First-principles data

| Formula | System | Functional | Remark | Result |
|---|---|---|---|---|
| the (20-21) twin boundary in WC-type WC | - | r2SCAN + Landauer transport | this method missed its lab check on pure metals' clean boundaries | specific resistance 10.5 fΩ m²; mean electron reflection probability 74.1 %; Landauer conductance divided by cross-sectional area 0.07091 ×10¹⁵ S/m² |
| Al substituting for Sc at the asymmetric 35.4° grain boundary (1 -4 1)/(-11 -4 5) (Σ27) in L12 Al3Sc | lowest arrangement found, 3.76 antisite atoms per nm² | r2SCAN + Landauer transport | this method missed its lab check on pure metals' clean boundaries | specific resistance 1.74 fΩ m²; ⟨R⟩ for electrons impinging from the (1 4̄ 1) grain 50.4 %; ⟨R⟩ for electrons impinging from the (1̄1 4̄ 5) grain 49.3 %; Landauer conductance divided by cross-sectional area 0.2861 ×10¹⁵ S/m² |